compound, symmetry, system, theory, mean separation of the defect's nitrogen atom from 2 neighbouring carbon atoms [Å], length of the defect's Si-N bond [Å]
C, Fd-3m, "N on C's site next to Si on C's site, charge -1, Cs symmetry", PBEsol at r2SCAN's lattice, 1.380, 1.628